DFT results

r2SCAN molecular dynamics gives the Ga primary knock-on atom (PKA) in cubic Ga1 Sb1 (F-43m) (4-fold coordinated by Sb, 144 atoms in the cell, 0 K, knock-on direction ≈3° from [100] and 53° from an outward bond vector, Sb atom 4.7 Å ahead and 2.0 Å off that line, one run with recoil energy 13.1 eV) a kinetic energy of the struck atom (at 6.76 fs) of 12.48 eV, a kinetic energy of the struck atom (at 8.67 fs) of 12.12 eV, a kinetic energy of the struck atom (at 12.59 fs) of 11.23 eV, a kinetic energy of the struck atom (at 18.79 fs) of 9.79 eV, a kinetic energy of the struck atom (at 25.42 fs) of 8.64 eV and a kinetic energy of the struck atom (at 39.62 fs) of 7.81 eV.
optB86b-vdW on r2SCAN geometries gives Mo impurity in cubic Ru1 Si1 (Pm-3m) (chemical potentials bounded by the elemental phases or spontaneous vacancy formation, competing compounds not considered) (remark: the same calculation in r2SCAN missed its lab check; may not be converged with the cell's size; this route is in doubt) an equilibrium activation energy of diffusion by Ru vacancies, from its most stable site (Ru-rich) of 4.78 eV and an equilibrium activation energy of diffusion by Ru vacancies, from its most stable site (Si-rich) of 4.18 eV.
r2SCAN molecular dynamics gives the recoil ejection of F from the surface of Cl-passivated Si(111) (one Cl per top-layer Si) after substitution of F for Cl at 0.9 nm⁻² (F coordinated to 1 Si of the surface and sitting 0.46 Å below the top atom, one run after a 6.7 eV kick straight out along the normal, lateral cell area 1.15 nm², 0 K) a kinetic energy of the F along the normal (at 6.87 fs) of 4.95 eV, a kinetic energy of the F along the normal (at 15.3 fs) of 3.02 eV, a kinetic energy of the F along the normal (at 24.22 fs) of 1.88 eV, a kinetic energy of the F along the normal (at 37.98 fs) of 1.15 eV, a kinetic energy of the F along the normal (at 55.1 fs) of 0.81 eV and a kinetic energy of the F along the normal (at 71.22 fs) of 0.69 eV.
HSE06 ΔSCF gives an O atom (bonded to 2 Si at 1.61 to 1.62 Å with an angle of 138°; 3.1 Å from the defect's centre; 2.3 Å into the amorphous SiO2 from the interface) at an O vacancy with added F (charge +1; 0.5 Å into the amorphous SiO2 from the interface) in a stack of amorphous SiO2 on amorphous InGaZnO4 (model 2) (remark: atoms' shifts narrowly missed their lab check; one small model of the interface; includes a wider rearrangement of the stack) a core-level O 1s binding-energy shift (relative to the same atom without the defect) of -0.44 eV.
r2SCAN meta-GGA gives La segregant at the Σ3 (111)[1-10] STGB in bcc Mo (solute swapped for a Mo atom 1.9 Å from the plane of the boundary, one per 0.69 nm² of boundary area) (remark: this method missed its lab check) a segregation energy from a substitutional site in bulk Mo (negative if bound) of -2.06 eV.
rev-vdW-DF2 predicts that the AbC BcA stacking configuration of the parallel MgBr2-on-HfSe2 bilayer (stacking written from the bottom layer up, anion sites capitalized, lattice mismatch fully accommodated by strain) (remark: not checked against measurements) has an electrostatic potential step (vacuum above minus below) of 79.2 mV, an interlayer shear mode of rigid layers of 11.6 cm-1 and an interlayer breathing mode of rigid layers of 29.1 cm-1.
RPBE gives a regular Si–O bond in the interfacial region of HfO2 on Si(001) (0.1 Å into the Si from interface 2, the lower (001) face of Si against HfO2, total charge 0, reaction: Si-O + H2 → Si-H + H-O) (remark: one path at one site in one model; not checked against measurements) an energy of the initial state relative to the neutral site alone and H2 in the gas of 0.55 eV and an energy of the transition state relative to the neutral site alone and H2 in the gas of 2.80 eV.
r2SCAN with semicore states predicts that an O atom (bonded to 3 Ga at 1.84 to 1.89 Å) in amorphous gallium-zinc oxide (5:1 Ga:Zn) (defect-free, melt-quenched sample 5) (remark: such values missed their lab check; a learned potential made the glass) has a quadrupole coupling C_Q of ¹⁷O of 4.86 MHz.
r2SCAN meta-GGA gives an O atom (bonded to 1 In and 2 Zn; to 3 In and 1 Zn without the defect; 3.70 Å from the defect) at an O vacancy (charge +2; the missing O was bonded to 1 In and 3 Zn; nearest metals Zn at 1.9 Å, Zn at 2.3 Å, Zn at 2.4 Å, In at 2.5 Å and In at 3.3 Å) in amorphous indium-zinc oxide (2:1 In:Zn) (remark: such values missed their lab check; a learned potential made the glass) a quadrupole coupling C_Q of ¹⁷O of 4.73 MHz and a field-gradient asymmetry η of 0.48.
HSE06-D3(BJ)//r2SCAN+rVV10 gives the etch step (*O)2SiF2 + HF(g) + HF(g) → (*O)SiF3 + *OH + HF(g) (HF breaking the Si-O back bond, with a second HF as the proton's relay; once the site has reacted with 1 HF) on amorphous SiO2 with 4.1 × 10¹⁴ F atoms/cm² (reacting Si: initial d(Si-F) = 1.56, 1.57 Å, d(Si-O) = 1.60, 1.60 Å, 1.60 Å bond broken, 1.45 nm² supercell) (remark: r2SCAN+rVV10 missed its lab check on barriers; a higher saddle may lie on the way; one patch of a glass that a learned potential made; one site of one small amorphous model; the surface is metastable, as it has a lower form) an activation barrier (from the adsorbed state) of 0.95 eV, a transition-state energy (relative to the separated reactants) of 0.21 eV and a reverse barrier (from the adsorbed products) of 1.17 eV.
RPBE//r2SCAN+rVV10 gives the reaction OH* + MeSO3H → O3SMe* + H2O (surface group's replacement) on hydroxylated bixbyite In2O3(111) (3.4 bridging OH nm⁻²) (1.78 nm² simulation cell) (remark: not checked against measurements; a barrierless path may exist; a higher saddle may lie on the way; a lower path may exist; the product isn't quite the equation's; the saddle covers only a later part of the step; the saddle covers only part of the step) a reverse barrier (from the adsorbed products) of 0.10 eV.
DD-r2SCAN gives a P dopant on a Si site next to antisite C on the Si sublattice in 4H-SiC (kk configuration on Si sites, total magnetic moment 1 μ_B for q = 0 and 0 μ_B for q = -1) (remark: one charge is never the lowest (negative U); such values missed their lab check) an emission width at 0 K (hole capture at charge -1) of 0.65 eV.
HSE06 hybrid DFT gives oxygen interstitial defect in a-Ga-Zn-O, Ga/Zn = 2/1 (at a site where it rests at charge 0 as a peroxide ion, with O bonded to Ga at 1.95 Å, Zn at 2.03 Å, Ga at 2.03 Å, and O bonded to Ga at 1.99 Å, Zn at 2.22 Å, Fermi level at the conduction band minimum, against ½O2) (remark: a learned potential made the glass; not checked against measurements, and a related check on crystals missed; a single hole may be bound too weakly; one site in one model; a lower form of another sort isn't counted) a formation energy (charge -1) of 0.34 eV.
r2SCAN with half a core hole gives an O atom (neighbours Ga at 1.83 Å (which has 4 O), Ga at 1.87 Å (4 O), Zn at 2.06 Å (4 O)) in amorphous InGaZnO4 with a low mass density of 4.75 g cm⁻³ (quenched, defect-free, sample ID 5, 1 eV broadening applied, energy calibrant: measured ZnO peak) (remark: such values missed their lab check; a learned potential made the glass) an onset of the O K-edge absorption (where the cross-section reaches 0.25 Mb) of 532.37 eV, a centroid of the O K-edge absorption (over 528 to 548 eV) of 538.94 eV, a peak energy of the O K-edge absorption (1st of 2 peaks) of 535.6 eV and a peak energy of the O K-edge absorption (2nd of 2 peaks) of 540.1 eV.
rev-vdW-DF2 gives Pt(CH3)3Cp adsorbed on Si-terminated PtSi(011) (axes b < a < c) precovered with 2.5 H per nm² (periodic surface cell of 1.58 square nanometres) a net Bader charge on the adsorbate of 0.08 e, a work function change on adsorption of -1.02 eV and a highest harmonic wavenumber of the adsorbate of 3150 cm-1.
transition-state theory on PBEsol with r2SCAN+rVV10's prefactor gives a single Bi adatom at a close-packed step of Ir(100) (remark: the same calculation in r2SCAN+rVV10 missed its lab check on barriers) a rate per path of descending the step by a hop (25 °C) of 6.1e-10 s⁻¹, a rate per path of descending the step by a hop (100 °C) of 1.3e-05 s⁻¹, a rate per path of descending the step by a hop (250 °C) of 1.0 s⁻¹ and a rate per path of descending the step by a hop (400 °C) of 560 s⁻¹.
r2SCAN+rVV10 predicts that (Al,W)-codoped Hf0.5Zr0.5O2 in the non-polar Pbcn phase, with Al on 12.5% and W on 6.25% of cation sites (fully relaxed, single Hf13Zr13Al4W2O64 SQS) (remark: not checked against measurements) has a shortest edge of the pseudocubic cell of 4.890 Å, a middle edge of the pseudocubic cell of 5.119 Å and a longest edge of the pseudocubic cell of 5.593 Å.
HSE06 hybrid DFT gives interstitial H in amorphous In-Ga-Sn-Zn oxide (In:Ga:Sn:Zn = 2:1:1:2) (145-atom sample no. 3, Fermi level at the conduction band minimum, against ½H2) (remark: a learned potential made the glass; the activation energy is too high, to judge by measurements on In-Ga-Zn oxides) a lowest formation energy plus long-range migration barrier (charge +1) of 0.11 eV.
collision-limit rate theory on ωB97M-V//ωB97X-D3(BJ) predicts that Ga(OH)2F + H2O → Ga(OH)3 + HF (gas-phase protonolysis) (remark: this method missed its lab check on rates; no saddle was found, and the real rate may be far lower) has a log10 of an upper bound on the reaction probability per collision (100 °C, high-pressure limit) of -4.3, a log10 of an upper bound on the reaction probability per collision (200 °C, high-pressure limit) of -3.5, a log10 of an upper bound on the reaction probability per collision (300 °C, high-pressure limit) of -3.0 and a log10 of an upper bound on the reaction probability per collision (400 °C, high-pressure limit) of -2.6.
r2SCAN meta-GGA gives a Ga atom (bonded to 5 O; 3.83 Å from the defect) at an O vacancy holding one H (charge -1; as H on metal; the missing O was bonded to 2 In and 2 Zn; nearest metals In at 2.0 Å, Zn at 2.0 Å, In at 2.1 Å, Zn at 2.3 Å and Ga at 3.4 Å) in a-InGaZnO (In:Ga:Zn = 2:1:2) (remark: not checked against measurements; a learned potential made the glass; it may ionize in a larger cell; metals trap two of the electrons, and in HSE06 such forms are almost never as stable as charge +1; without the cell's charged background, about 0.2 eV higher per unit of positive charge; with the core hole its sign may differ) an initial-state Ga 1s binding-energy shift (relative to its element's mean in the defect-free film) of -0.02 eV and an initial-state Ga 1s binding-energy shift (relative to the same atom without the defect) of -0.01 eV.
r2SCAN+rVV10 gives wurtzite ZnO with Ca on 8.33% of the cation sites ((0001) film at +2% biaxial strain, one quasi-random Zn44Ca4O48 cell, uniform polarization reversal through the layered hexagonal structure) a mean travel of the anions relative to the cations of 1.051 Å and an effective charge of an anion over its travel of -2.07 e.
rev-vdW-DF2 predicts that the band of the O-H stretch of hydrogen-bonded OH bonded to two Hf (the lower in wavenumber of 2 such; one mode per cell) at the reacting site after the step O-H* + Si(nPr)Cl3 → O-Si(nPr)Cl2* + HCl on hydroxylated monoclinic HfO2(-111), with 2.3 terminal OH and 2.3 bridging OH per nm² (1.3 nm² cell) (remark: the product may have lower forms) has a mean length of the stretching bonds of 1.004 Å.
r2SCAN+rVV10 gives the reaction CH3* → CH2* + H* (decomposition of an adsorbed fragment; the group's H moves to a surface P atom that is three or more bonds from its site, and its C atom bonds to a surface Ga atom that is two bonds from its site) at two bonded surface atoms (Ga-CH3 and P-H) on (110) face of GaP, otherwise bare (computational cell spanning 1.25 nm^2) a zero-point correction to the activation barrier of -0.17 eV and a zero-point correction to the reaction energy of -0.08 eV.
DD-RSH-CAM gives a Re dopant on a Nb site in zeta-Nb2O5 (remark: this charge state isn't settled) a distance from the Re atom to its nearest neighbour, O (charge -1) of 1.92 Å, a displacement of the Re atom from the lattice site (charge -1) of 0.18 Å, a distance from the Re atom to its nearest neighbour, O (charge -3) of 1.97 Å and a displacement of the Re atom from the lattice site (charge -3) of 0.35 Å.
DD-r2SCAN gives a Ga dopant on a Sn site in cassiterite (SnO2) (M_tot = 2 μ_B at q = +1, M_tot = 1 μ_B at q = 0, metastable state at q = 0) (remark: such values missed their lab check) an effective phonon energy (charge +1, along the +1/0 configuration coordinate) of 27 meV, a relaxation energy (charge 0, from the geometry of charge +1) of 1.42 eV, a Huang Rhys factor (charge 0, from the geometry of charge +1) of 41, an effective phonon energy (charge 0, along the +1/0 configuration coordinate) of 30 meV and an emission width at 0 K (electron capture at charge +1) of 0.54 eV.
r2SCAN+rVV10 in VASP gives a 4-atom Bi cluster on the bare GaAs(110) surface (most stable configuration found, no reaction with the surface) (remark: this method missed its lab check) a binding energy per atom against free atoms (positive if bound) of 2.56 eV.
r2SCAN+rVV10//rev-vdW-DF2 predicts that the elementary step N2H4* + F* ⟶ NH2NH* + HF* on F-precovered Ru(0001) at 11.8 F per nm² (periodic surface cell of 1.02 square nanometres) (remark: not checked against measurements; an adsorbed state may be short-lived) has a reaction energy (each species adsorbed separately) of -0.30 eV.
PBEsol ΔSCF on r2SCAN geometries predicts that an O atom (bonded to 3 Hf at 1.98 to 2.45 Å; 2.7 Å from the defect's centre; 2.6 Å into the amorphous HfO2 from the electrode's outer plane) at a Ti vacancy (in the electrode's outer plane against the amorphous HfO2) in a stack of a-HfO2/a-SiO2 MIM structure (TiN(001) electrodes, added O dose of 1.7 × 10¹⁴ atoms/cm²) (remark: atoms' shifts narrowly missed their lab check; one small model of the interface; the stack has a lower, rebuilt form; the oxide's binding energies are probably too high) has a core-level O 1s binding energy (from the Fermi level, calibrated to one measured line) of 530.45 eV.
DD-PBE0 on HSE06 geometries gives a Mn dopant on a Mg site in Mg1 O1 (defect charge +1, spin quantum number 2, local symmetry approx. D4h) a net spin on all the Mg atoms of 0.01 electrons, a net spin on all the Mn atoms of 3.79 electrons and a net spin on all the O atoms of 0.20 electrons.
r2SCAN+rVV10 predicts that the etch step (*Ge)SiBr3 + HCl(g) → *GeH + SiBr3Cl(g) (HCl breaking the last Si-Ge back bond) on H/Ge(111) at a coverage of one H on every top-layer Ge atom (lateral cell size: 1.25 nm²) has a length of the new Ge-H bond in the product of 1.54 Å.
PBEsol ΔSCF on r2SCAN+rVV10 geometries predicts that a Cl atom (in Cl2HSi; bonded to Si, and to Al of the surface) of reacted SiHCl3 (split into Cl2HSi (on Al) and Cl (on Al)) on pristine Al(111) (adsorbate coverage of 0.91 per nm²) (remark: its lab check passed, but had no case like this; other products may be lower) has a core-level Cl 2p3/2 binding energy (from the Fermi level, calibrated to one measured line) of 199.44 eV.
RPBE//r2SCAN+rVV10 predicts that the reaction ZrH2* + F* + SiH4(g) → ZrH3* + SiH3F(g) at a top Zr atom (originally bonded to 6 F) on amorphous ZrF4 (a-ZrF4) (in-plane supercell area: 1.39 nm2) (remark: not checked against measurements; one site of one small amorphous model) has a reaction energy of the ligand's uptake of 0.50 eV.